the initial complex formed between RhCl(PF3) and SiHCl3 in the gas phase before the oxidative-addition step that yields RhH(SiCl3)Cl(PF3) (in the S = 1 spin state) was studied in ωB97X-D3(BJ), where its Si-H bond length (bond that breaks during the reaction) equals 1.46 Å, its Si-H MBO (bond broken on reaction) equals 0.96, its Rh–Si separation for the bond created by the reaction equals 3.17 Å, its rhodium-silicon bond order from Mayer analysis for the bond that the reaction forms equals 0.04, its Rh–H separation for the bond created by the reaction equals 3.72 Å and its rhodium-hydrogen bond order from Mayer analysis for the bond that the reaction forms equals 0.00.
F on O's site in amorphous InGaZnO4 (at an O site originally bonded to Ga at 1.86 Å, Ga at 1.90 Å, Zn at 2.06 Å, In at 2.29 Å) was studied in HISS (remark: a learned potential made the glass; not checked against measurements; one site in one model), where its Fermi level, counted upwards from the conduction band minimum, at which the ion takes two electrons and parts into a neutral O vacancy and a distant ion (charge +1) equals 0.27 eV.
A Zr–Ti defect pair (ZrAl–TiAl) in 2H-AlN (charge -1, spin 1/2, about Cs symmetry, nucleus: Ti with 4 N at 2.01 to 2.09 Å, part of the defect, 2.66 Å from the atom with the most spin) was studied in HSE06 (remark: the ground state is unsure), where its integrated spin magnetization in the atom's Voronoi volume equals 0.096 electrons, its s-orbital spin population in the atom's PAW sphere equals 0.001 electrons, its p contribution to the site's PAW-sphere spin magnetisation equals 0.025 electrons and its integrated d spin density inside the atomic PAW sphere equals -0.023 electrons.
Within ωB97M-V/SMD//B3LYP-D4, the intermediate in the aqueous cleavage of the Ge-Ge bond of Ge(GeH3)3-GeH3 (a cluster model of germanium) by NH2O⁻ (3 further explicit waters, etchant at 1 mol/L, direct path with no adduct; at this point: with the bond broken and a new group on the center) is found to have a net atomic charge of the germanium centre from intrinsic atomic orbitals of 0.42 e, a q_IAO(leaving Ge) of -0.43 e and a Wiberg bond index (WBI) for the new Ge-O bond of 0.66.
a regular Si-O bond near the interface of SiO2 on 4H-SiC(11-20) (0.2 Å into the 4H-SiC from interface 1, total charge 0, reaction: Si-O + H2O → Si-OH + H-O) was studied in r2SCAN (remark: one path at one site in one model; may include a change elsewhere in the stack; not checked against measurements), where its initial-state energy relative to the isolated neutral site and gas-phase H2O equals -0.33 eV and its transition-state energy relative to the isolated neutral site and gas-phase H2O equals 3.15 eV.
Within LAK on r2SCAN geometries, an In atom (bonded to 6 O; 3.41 Å from the defect) at an O vacancy holding two H (charge 0; as two H on metals; the missing O was bonded to 2 In and 1 Ga; nearest metals Ga at 1.9 Å, In at 2.0 Å, In at 2.1 Å, In at 3.4 Å and In at 3.8 Å) in amorphous In-Ga oxide (In:Ga = 2:1) (remark: such values missed their lab check, which had only other elements; a learned potential made the glass; the structure isn't a minimum in HSE06; includes a lasting rearrangement of the glass) is found to have a C_Q(¹¹⁵In) of 320 MHz.
Within r2SCAN with HSE06 band edges, interstitial Ag in FeSi-type RuSi (P213) (remark: an unsure finite-size correction; a lower state may be missing; the guest may have taken a host atom's site; spin-orbit coupling matters here, and is left out; less sure for a partly filled d or f shell; this method missed its lab check) is found to have a transition level (+/−) above Ev of 0.58 eV and a transition level (+/−) below Ec of 0.16 eV.
An O atom (bonded to 4 Zn; 3.96 Å from the defect) at interstitial H (charge +1; as a hydroxyl; nearest metals Zn at 2.2 Å, Zn at 2.4 Å, Zn at 2.6 Å, Zn at 2.7 Å and In at 2.8 Å) in amorphous In-Zn oxide (In:Zn = 1:5) was studied in HSE06 on r2SCAN geometries (remark: such values missed their lab check; a learned potential made the glass), where its C_Q(¹⁷O) equals -1.59 MHz.